First-principles data

[r²SCAN] amorphous-phase InGaZnO4, In atom (bonded to 6 O; 3.71 Å from the defect) at interstitial H (charge +1; as a hydroxyl; nearest metals In at 2.5 Å, In at 2.7 Å, Ga at 2.7 Å, Ga at 2.9 Å and In at 3.1 Å) (remark: such values missed their lab check, which had only other elements; a learned potential made the glass): indium-115 quadrupolar coupling C_Q = 216 MHz, quadrupolar asymmetry parameter η_Q = 0.84